InGaZnO4 in a low-density amorphous state at 5.24 g/cm³, In atom (bonded to 5 O; 3.43 Å from the defect) at an O vacancy (charge 0; the missing O was bonded to 2 In and 1 Ga; nearest metals In at 1.7 Å, In at 1.8 Å, Ga at 2.2 Å, Ga at 2.9 Å and In at 3.4 Å) | HSE06 on r2SCAN geometries (remark: such values missed their lab check, which had only other elements; a learned potential made the glass) | ¹¹⁵In NQCC (C_Q): -399 MHz